* (2×2)-O_hcp/Ru(0001) at θ_O = 0.25, surface Ru atom (bonded to 9 Ru, and to Cl of the adsorbate; 1.2 Å below the adsorbate-free surface's top heavy atom; one of 3 alike) beside the adsorbed product of the step Si2Cl6 → SiCl3* + SiCl3* (SiCl3 = trichlorosilyl), surface coverage 0.99 nm⁻²: PBEsol ΔSCF on r2SCAN+rVV10 geometries (remark: its lab check passed, but had no case like this; the product may have lower forms) Ru 3d5/2 core-level binding energy (CLBE, Fermi-level reference, aligned to one measured peak) 279.70 eV, Ru 3d5/2 binding energy shift relative to the substrate peak -0.29 eV